AlN (P6_3mc), ordered substitutional alloy with S occupying 1/8 of the N sites, wurtzite, charge-neutral Al8N7S supercell, space group P3m1, (10-10)[-12-10] shear, other stress components relaxed
functional: r²SCAN
remark: run without spin, though a magnetic state lies lower at the highest stress
τ_true(γ = 21%): 17.9 GPa
τ_true(γ = 22.8%): 18.0 GPa
τ_true(γ = 24.5%): 17.8 GPa
τ_true(γ = 28%): 15.7 GPa